Compound  Symmetry  Case  Method  Remark  Formation energy [eV]
I<sub>6</sub>In<sub>2</sub>KY  No. 146  neutral vacant I site (4-fold site), 30-atom host supercell, chemical potentials taken from the elemental phases  SevenNet-0 (machine-learned potential)  -  1.89
Co<sub>6</sub>MoNi<sub>3</sub>Ti<sub>2</sub>  No. 160  neutral antisite Ni on the Co sublattice (next to 6 Co, 1 Mo, 2 Ni and 3 Ti), 36-atom host supercell, chemical potentials taken from the elemental phases  DFT (PBEsol)  -  -0.18
C<sub>3</sub>Nb<sub>3</sub>TaW<sub>2</sub>  No. 156  neutral antisite W on the Nb sublattice (site 3 of 3), 36-atom host supercell, chemical potentials taken from the elemental phases  HSE06 hybrid DFT  doubtful: it includes the strain energy of another functional's geometry  1.05
Ta4MoSi3C8  P3m1  neutral C vacancy (site 1 of 8), 48-atom cell, from the pure elements  r2SCAN meta-GGA  -  2.20